DFT results

Q: What does WC give for the (10-10) face of Ag1 Cu2 Sb2 Sr1 [#164] (15.2 Å slab) (remark: doubtful: it includes the strain energy of another functional's geometry)?
A: The E_surf is 1.00 J/m².

Task: estimate the r2SCAN+rVV10 result for a neutral Pb vacancy (next to 1 As and 5 I) in Pb4AsI5 [P-1] (30-atom cell, from the pure elements) (remark: doubtful).
Answer: formation enthalpy 2.23 eV

Q: What does DFT-PBEsol give for a neutral Sr-on-Ga antisite in SrCaGa4O8 [Imm2] (28-atom cell, from the pure elements)?
A: The formation enthalpy is 1.52 eV.

Q: What does DFT-PBEsol give for a Ti-for-Gd substitution (Ti_Gd) in M-type gadolinium tantalate (1/4 substitution) (remark: doubtful)?
A: The total magnetization of the cell is 20 μB and the highest spin moment of any atom is 6.787 μB.